Within HSE06 hybrid DFT, Zn-site Sn (Sn_{Zn}) in ZnSe (charge +2) is found to have an onsite force constant Φ_ii of the tin atom along any direction of 12.2 eV/Å². Ga-site Sn (Sn_{Ga}) in GaSb (charge +1) was studied in HSE06 hybrid DFT, where its onsite force constant Φ_ii of the tin atom along any direction equals 9.7 eV/Å². Within DFT (PBEsol), Ga-site Sn (Sn_{Ga}) in GaAs (charge +1) is found to have an onsite force constant Φ_ii of the tin atom along any direction of 10.7 eV/Å². Al-site Sn (Sn_{Al}) in AlAs (charge +1) was studied in HSE06 hybrid DFT, where its onsite force constant Φ_ii of the tin atom along any direction equals 11.7 eV/Å². Within DFT (PBEsol), P-site Sn (Sn_{P}) in InP (charge -1) is found to have an onsite force constant Φ_ii of the tin atom along any direction of 10.7 eV/Å². Within HSE06 hybrid DFT, Al-site Sn (Sn_{Al}) in AlSb (charge +1) is found to have an onsite force constant Φ_ii of the tin atom along any direction of 9.5 eV/Å². Sn on P's site in zinc-blende GaP (space group F-43m) (charge -1) was studied in DFT (PBEsol), where its onsite force constant Φ_ii of the tin atom along any direction equals 12.9 eV/Å².